DFT results

Compound, Symmetry, Method, Bulk modulus [GPa]
YPt2Pd, P4/mmm, PET-OMat-S (machine-learned potential), 152